{"formula": "Cu 6-atom cluster on dimerized Si(100)-(2×1) carrying a single Cl on every dimer atom", "case": "lowest-energy structure found, unreacted with the surface", "xc": "HSE06+D3(BJ)//r2SCAN+rVV10", "remark": "the same calculation in r2SCAN+rVV10 missed its lab check; an atom lies within the surface; includes the cost of raising sunken adatoms to the surface; a larger cell may hold a lower, longer shape; rests on an intact structure that is metastable against reacting with the surface", "energy per atom to break the cluster up completely into isolated adatoms on the surface [eV]": 0.59}